HISS gives interstitial H close to the interface of Al2O3 on the In-terminated (001) surface of InAs (2.1 Å into the InAs from interface 2, the lower cation-terminated (001) face of InAs against Al2O3, bonded to 1 As at charge +1, bonded to 1 In at charge -1) (remark: one site in one model; a metastable level in HSE06; includes a wider rearrangement of the stack; not converged with the cell's size; a charge may be bound only by the small cell; the same calculation in HSE06 missed its lab check) a (0/-1) charge transition level above the VBM of InAs of 0.39 eV.